First-principles data

Within LDA, a neutral germanium monovacancy in β-trigermanium tetranitride (space group P6₃/m) (28-atom cell, N-rich growth conditions) (remark: doubtful: it includes the strain energy of another functional's geometry) is found to have an E_f of 8.44 eV.
Within PBE+D3(BJ), a sheet of WSSe (space group R3m) (4 layers) (remark: doubtful) is found to have a WF of 5.57 eV.
Within PW91, Cl₆SiZn (space group R3̄) is found to have a calculated minimum direct band gap of 2.219 eV.
Within GFN1-xTB (tight binding), GeHfN₈Si₄ (space group R3m) is found to have a bulk modulus of 203 GPa.
Within PBEsol, HfO₁₂Pb₄Sn₂Ti (space group I4mm) is found to have an E_form of -2.01 eV per atom.
Neutral interstitial fluorine in C₂Si₃ (space group R3̄m) (40-atom cell, Si-rich growth conditions) was studied in LDA (remark: doubtful: it includes the strain energy of another functional's geometry), where its E_f equals -1.33 eV.
Within PBE, substitutional indium on the chromium site in CrMo₂N₄Nb (space group P6̄m2) (1 of 4 replaced) (remark: doubtful: it includes the strain energy of another functional's geometry) is found to have a substitutional energy of 3.35 eV.
Within PBE, substitutional gallium on the tin site in C15b Cu₄MgSn (1 of 4 replaced) (remark: doubtful) is found to have an average DOS within approximately ±0.4 eV of the Fermi level of 0.257 states/eV per atom.
orthorhombic zinc(II) chloride(100) surface (d_slab = 12.8 Å) was studied in PBEsol, where its calculated band gap equals 3.21 eV.
SSe₅Zn₆ (space group P1) was studied in PBEsol, where its lattice parameter along the a axis equals 3.942 Å, its b-axis lattice constant equals 6.475 Å and its lattice parameter c equals 10.43 Å.
Within r²SCAN+D3(BJ), a neutral W vacancy in WZrS3Se (space group P3m1) (24-atom cell) is found to have a mean outward displacement of first-shell atoms from the defect site of 0.067 Å and a largest displacement magnitude among host-lattice atoms of 0.152 Å.
monoclinic AlGaO3 (space group C2/m) was studied in WC (remark: doubtful: it includes the strain energy of another functional's geometry), where its ΔE_mix vs. C2/m Al₂O₃ and C2/m Ga₂O₃ equals -20.03 meV atom⁻¹.
A (112̄0) slab of silver indium ditelluride (AgInTe₂) (space group R3m) (d_slab = 7.0 Å) was studied in PBE, where its ionization energy equals 5.02 eV.
A 2D form of BiSb₃Se₃Te₃ (space group Cm) (thickness of 2 layers) was studied in PBE+D3, where its directionally averaged hole effective mass (harmonic mean) equals 0.478 m_0.
In5GaSbPAs4 (space group Pm) was studied in HSE06 (remark: doubtful: it includes the strain energy of another functional's geometry), where its ΔE_mix vs. Pm In₅GaP₂As₄ and Pm In₅GaSb₂As₄ equals 17.83 meV atom⁻¹.
Within r²SCAN, substitutional chlorine on the nitrogen site (next to 1 Hf, 2 Mo and 3 Ti) in Hf₃MoN₆Ti₂ (space group Pm) (16.7% Cl-doped) is found to have an average DOS within approximately ±0.4 eV of the Fermi level of 0.325 states/eV per atom.
Within PBE+D3(BJ), CdCl₄Zn (space group C2/m) (remark: without LO-TO splitting) is found to have a maximum zone-center phonon frequency (no LO-TO splitting) of 241 cm^-1.
Au₂Y₃ (space group P4/mbm) was studied in PW91, where its average DOS within approximately ±0.2 eV of the Fermi level equals 1.223 states/eV per atom.
Within PBE, AlIn₂Sb₃(112̄0) surface (space group P3m1) (d_slab = 6.8 Å) is found to have an ionization energy of 4.55 eV.
Within PBE, CsCl-type LiMg is found to have an average DOS within approximately ±0.4 eV of the Fermi level of 0.415 states/eV per atom.
Within PBE, a slab cut parallel to the (101̄1) plane of elemental antimony (Sb) (thickness ≈ 11 Å, Bi substituted for the outermost Sb) (remark: doubtful: a label or description may not fit the structure that was computed) is found to have an average DOS within approximately ±0.2 eV of the Fermi level of 0.121 states/eV per atom.
Within r²SCAN, the (11-20) surface of In2Ga2AlP5 (space group R3m) (6.0 Å film) is found to have an ionization energy of 5.64 eV.
Within TPSS, substitutional fluorine on the oxygen site (next to 1 Hf and 2 Ti) in hafnium titanate (HfTiO₄) (space group I4̄m2) (1 of 20 replaced) (remark: doubtful) is found to have a total spin magnetic moment of the cell of 0.110 μ_B and a maximum spin magnetic moment on a single atom of 0.032 μ_B.
Within r²SCAN+D3(BJ)-ATM, AlN₄Sc₃(112̄0) surface (space group R3̄m) (d_slab = 7.7 Å) is found to have a calculated minimum direct band gap of 0.556 eV.